Ti3MoCo8 (R3m, rhombohedral) / PET-OMat-S (machine-learned potential) / lowest optical phonon frequency at Γ (imaginary shown as negative): -53.12 cm-1
TaNbN2 (P4/mmm) / PET-MAD-S 1.6 (machine-learned potential) / lowest optical phonon frequency at Γ (imaginary shown as negative): -313.7 cm-1